Q: What does r2SCAN+rVV10 give for the reaction Ta-O + H2S → Ta-SH + H-O of one molecule with one Ta-O bond in Ta₂O₅ with an amorphous structure (a single typical 2.02 Å bond between the attacked Ta (bound to 6 O) and the leaving O (bound to 2 Ta, bond angle 167°)) (remark: this method missed its lab check on reaction energies; a learned potential made the glass; other bonds change too; the search is unsure in glasses with a metal; the attacked bond doesn't fully break)?
A: The ΔG of reaction at 25 °C, 1 bar per gas is 1.55 eV, the ΔG of reaction at 400 °C, 1 bar per gas is 2.23 eV and the ΔG of reaction at 900 °C, 1 bar per gas is 3.08 eV.

Task: estimate the r2SCAN+rVV10 result for the reaction Ta-N + CH3OH → Ta-OCH3 + H-N of one molecule with one Ta-N bond in Ta₃N₅ with an amorphous structure (for a single typical 2.04 Å bond, target Ta 6-fold coordinated by N, leaving N 4-fold by Ta at 99°, 112° and 127° to the bond) (remark: this method missed its lab check on reaction energies; a learned potential made the glass; other bonds change too; the search is unsure in glasses with a metal; the molecule splits at another bond first; the attacked bond doesn't fully break).
Answer: ΔG of reaction at 25 °C, 1 bar per gas 1.71 eV, ΔG of reaction at 400 °C, 1 bar per gas 2.50 eV and ΔG of reaction at 900 °C, 1 bar per gas 3.50 eV